First-principles data

formula	symmetry	case	functional	result
InAl2P3	No. 36	(110) surface	DFT-r2SCAN	valence band maximum below the vacuum level 5.80 eV
TlAsF6 (thallium(I) hexafluoroarsenate)	No. 166	-	DFT-r2SCAN	bulk modulus B_0 22 GPa
In3Te2	No. 164	-	r2SCAN+rVV10	heat of formation -0.31 eV atom⁻¹
BaPbTe2	I41/amd	-	r2SCAN+rVV10	V/N 38.8 Å³/atom
TbIr2P	Pnma	(301) surface	DFT-r2SCAN	surface energy per unit area 1.49 J m-2
Ca18OsO19	R-3	-	DFT-r2SCAN	net magnetization 0.00 μB/atom
LiCr4Mo(CO)20(C2HNF2)3(CN)F2	No. 1	-	r2SCAN+rVV10	V/N 13.3 Å³/atom
Ra2Ba2O(O2)3	No. 51	-	DFT-HSE06	theoretical direct gap E_g^dir 3.98 eV
SrCu6HgIn6O14	R-3	-	DFT-PBEsol	bulk modulus B_0 122 GPa
half-Heusler ZrCoSb	F-43m	(100) surface	RPBE	E_ads(H) from RPBE -0.68 eV
Pt8AlSnGe6	No. 6	-	DFT-r2SCAN	V/N 16.7 Å³/atom
Y2O2(SO4) (yttrium oxysulphate)	No. 15	(310) surface	r2SCAN+rVV10	surface energy per unit area 0.92 J m-2
ZnBe4PoTe4	No. 160	H interstitial	the study of a defect (r2SCAN+rVV10, against HSE06's band edges)	defect formation energy E_f (E_F at midgap, most favorable chemical potentials) 1.07 eV
Ca4BiI5	C2/m	-	r2SCAN+rVV10	V/N 38.4 Å³/atom
Ba20OTe19	No. 2	-	r2SCAN+rVV10	shear modulus G 17 GPa; E-modulus 43 GPa
ZnZr8N4	No. 87	-	DFT-r2SCAN	shear modulus G 70 GPa; E-modulus 182 GPa